Computed values

Crystal & Method & Remark & d_min(O–W) in charge state 0 [angstrom] & O Bader charge, charge state 0 [e] & Total spin magnetization for charge state -1 [Bohr magnetons] & d_min(Zr–O) in charge state -1 [angstrom] & Zr Bader charge, charge state -1 [e] & d_min(O–W) in charge state -1 [angstrom] \\
\hline
Zr on W's site beside O on Se's site in free-standing monolayer 2H-WSe2 & HSE & such sites, shapes and spins missed their lab check & 2.03 & -1.21 & 1 & 2.09 & 1.90 & 2.04 \\